Q: What does DFT (PBEsol) give for monoclinic Cs3Cu8Se6 (C2/m, No. 12) (+0.5% biaxial strain in the (001) plane) (remark: doubtful)?
A: The density of states within about 0.4 eV of the Fermi level is 0.236 states/eV per atom.

Q: What does DFT (PBEsol) give for SnSi3 (Fmm2) (remark: without LO-TO splitting)?
A: The top optical phonon is 468 cm-1.

Task: estimate the rev-vdW-DF2 result for tetragonal LiAuSb (P4222, No. 93).
Answer: density of states within about 0.4 eV of the Fermi level 0.418 states/eV per atom and energy relative to the F-43m order 82.95 meV/atom

Q: What does DFT (r2SCAN) give for cubic KMgWNbO6 (F-43m, No. 216)?
A: The density of states within about 0.2 eV of the Fermi level is 0.261 states/eV per atom.

Q: What does WC give for hexagonal Mn4HgPb (P-6m2, No. 187) (-1.2% biaxial strain in the (10-10) plane)?
A: The net moment is 0.0 μB/atom.

Q: What does WC give for HfOs (Pm-3m)?
A: The density of states within about 0.2 eV of the Fermi level is 0.143 states/eV per atom, the Drude plasma energy (mean over directions) is 4.290 eV and the resistivity times mean free path, ρλ (mean over directions) is 24.09 10⁻¹⁶ Ω m².

Measurements on SnO2 (P42/mnm) find a band gap of 3.6 eV (bulk).
Q: What does DFT (r2SCAN) give for fluorite-type stannic oxide?
A: The calculated band gap is 0.8 eV.

Task: estimate the DFT (PBEsol) result for tetragonal Mo4CoPtNi2 (P4/mmm, No. 123) (on the lattice of Fe4CoPtNi2).
Answer: mean distance to the nearest neighbour 2.477 Å and mean distance from the Mo site to its 12 nearest neighbours 2.531 Å

Task: estimate the DFT (PBEsol) result for rhombohedral ZrMoN2 (R-3m, No. 166) (at 10 GPa).
Answer: density of states within about 0.2 eV of the Fermi level 0.505 states/eV per atom and mean Fermi velocity 5.127 10⁵ m/s

Q: What does DFT (r2SCAN) give for AgNO3 (R3m)?
A: The mean electron mass is 0.89 m_e.

Q: What does SCAN give for hexagonal IrCo3 (P-6m2, No. 187)?
A: The volume is 12 Å³/atom.

Q: What does DFT (PBEsol) give for trigonal ordered Mg0.5Cd0.25Zn0.25O (P3m1, No. 156) (-1% biaxial strain in the (11-20) plane)?
A: The lowest optical phonon at the zone centre (negative if imaginary) is 52.87 cm⁻¹.

Q: What does SCAN give for trigonal CdCu3S2Se2 (P3m1, No. 156)?
A: The density of states within about 0.2 eV of the Fermi level is 0.730 states/eV per atom.

Q: What does DFT (PBE) give for cotunnite-type strontium hydride (-3.6% biaxial strain in the (001) plane) (remark: without LO-TO splitting)?
A: The top optical phonon is 1072 cm-1.

Q: What does DFT (PBE) give for defect chalcopyrite cadmium gallium telluride?
A: The lowest optical phonon at the zone centre (negative if imaginary) is 49.57 cm⁻¹.

Task: estimate the MACE-MPA-0 (machine-learned potential) result for rhombohedral Zn3InAlO6 (R3m, No. 160).
Answer: volume 12 Å³/atom